Relaxed structures from a DFT study of the aqueous cleavage of the Si-O bond of Si(OH)2F-OSi(OH)3 (a cluster model of SiO2) by water; 1 further explicit water

They can include metastable forms and fragments. Learned potentials proposed many of the starting structures.

The reactants' complex (1 F, 9 H, 8 O and 2 Si atoms, singlet), relaxed in B3LYP-D4 in a continuum of water:
20
pbc="F F F"
O -2.681 0.453 -1.493
Si -1.226 -0.131 -1.032
O -1.207 -1.736 -1.298
O -0.088 0.62 -1.918
O -0.981 0.176 0.559
Si 0.097 0.366 1.752
O 0.743 1.848 1.789
O 1.239 -0.78 1.715
F -0.719 0.239 3.132
O 1.169 2.756 -0.739
O 0.668 -3.002 0.259
H -3.483 0.041 -1.138
H -0.54 -2.267 -0.801
H 0.77 3.622 -0.926
H 0.969 2.259 0.916
H 1.058 -1.632 1.243
H 0.324 -3.755 0.767
H 2.099 2.842 -1.006
H 0.35 1.429 -1.557
H 1.437 -3.349 -0.222

The products' complex (1 F, 9 H, 8 O and 2 Si atoms, singlet), relaxed in B3LYP-D4 in a continuum of water:
20
pbc="F F F"
O 2.093 2.861 -0.338
Si 1.159 1.53 -0.251
O -0.298 1.92 -0.895
O 1.914 0.299 -0.991
O 0.837 1.036 1.284
Si -0.28 -2.288 0.716
O -1.838 -1.88 0.744
O 0.415 -1.994 -0.743
F -0.239 -3.862 1.023
O -2.589 0.423 -0.305
O 0.672 -1.622 1.843
H 3.026 2.81 -0.081
H -0.344 2.325 -1.775
H 1.467 -0.579 -0.983
H -2.13 -1.006 0.345
H -0.091 -2.164 -1.554
H -1.805 0.965 -0.549
H -3.066 0.28 -1.137
H 0.298 1.591 1.869
H 0.8 -0.645 1.78

An intermediate (1 F, 9 H, 8 O and 2 Si atoms, singlet), relaxed in B3LYP-D4 in a continuum of water:
20
pbc="F F F"
O 0.955 2.116 0.122
Si 0.085 1.454 -1.09
O 0.61 2.12 -2.489
O -1.52 1.764 -0.978
O 0.228 -0.153 -1.11
Si -0.078 -1.663 -0.545
O 0.961 -2.266 0.597
O -1.582 -2.294 -0.832
F 0.661 -2.448 -1.839
O -0.978 -0.909 1.056
O 0.605 0.707 2.468
H 0.895 1.691 1.009
H 1.562 2.142 -2.666
H -1.811 2.684 -0.89
H 1.69 -2.783 0.226
H -1.638 -2.821 -1.643
H -1.818 -0.447 0.901
H -0.424 -0.335 1.657
H 1.391 0.264 2.827
H 0.207 1.178 3.219

An intermediate (1 F, 9 H, 8 O and 2 Si atoms, singlet), relaxed in B3LYP-D4 in a continuum of water:
20
pbc="F F F"
O -2.054 1.742 -0.235
Si -0.521 1.679 0.31
O -0.396 1.629 1.932
O 0.195 2.982 -0.34
O 0.208 0.271 -0.23
Si -0.177 -1.504 0.458
O 0.515 -0.962 1.879
O -1.771 -1.094 0.205
F -0.517 -3.047 1.053
O 0.778 -2.029 -0.785
O 1.867 0.532 -2.152
H -2.497 0.874 -0.202
H -0.028 0.778 2.261
H 1.049 3.281 0.007
H 0.477 -1.598 2.609
H -2.411 -1.747 0.526
H 0.889 -2.99 -0.825
H 1.978 -0.303 -2.636
H 0.865 0.336 -1.021
H 1.552 1.169 -2.814
